PBE predicts that VWN2 (Pmm2) has a bulk modulus of 348 GPa.

r2SCAN predicts that a Sb dopant on a Si site in LaRu2Si2 (I4/mmm) (1 in 10) has a lattice constant a of 4.254 Å, a lattice constant c of 10.10 Å, a mean distance from the doped site to its 4 nearest neighbours of 2.567 Å and a change in volume per atom of 2.359 %.

PBEsol predicts that Zn4Hf3ZrO12 (R3) has a hole mass (harmonic mean over directions) of 2.734 m_e and an energy of mixing from ZnZrO3 and ZnHfO3 in the R3c structure of 0.356 meV/atom.

PBEsol gives Pb2STe (C2/m) a calculated smallest direct gap of 0.461 eV.

optB86b-vdW predicts that GaAlPSb (P222_1) has an energy of formation of -0.26 eV per atom.

PBE predicts that the (010) Sc3InN4 surface (C2/m) (4.9 Å film) has a surface energy of 2.53 J/m².

PBEsol predicts that PdPtGe (Pm) has a lattice constant a of 6.597 Å, a lattice constant b of 3.554 Å, a lattice constant c of 6.624 Å and a β of the conventional cell of 119.6 °.

PBE gives a Sb dopant on a Mo site in TiMoN2 (P-6m2) (25% Sb) a density of states within about 0.4 eV of the Fermi level of 0.421 states/eV per atom.